When H-decorated O vacancy near the interface of amorphous Al2O3 on amorphous InGa3Zn2O8 (5.2 Å into the amorphous Al2O3 from interface 1) is calculated with HSE (remark: one site in one model; shallow levels aren't counted; the passivant doesn't stay bonded at the defect), the stable charge with the Fermi level at the VBM of amorphous InGa3Zn2O8 is 3 e and the stable charge with the Fermi level at the CBM of amorphous InGa3Zn2O8 is 1 e.

When complex of one oxygen vacancy and 2 hydrogen atoms near the a-HfO2/a-InGa3Zn2O8 interface (6.3 Å into the amorphous InGa3Zn2O8 from interface 1) is calculated with HISS (remark: one site in one model; shallow levels aren't counted; the passivant doesn't stay bonded at the defect; a nearby site is lower; a lower state of another sort isn't counted; the defect moves or rebonds away from this site; includes a wider rearrangement of the stack), the stable charge with the Fermi level at the VBM of amorphous InGa3Zn2O8 is 4 e and the stable charge with the Fermi level at the CBM of amorphous InGa3Zn2O8 is 2 e.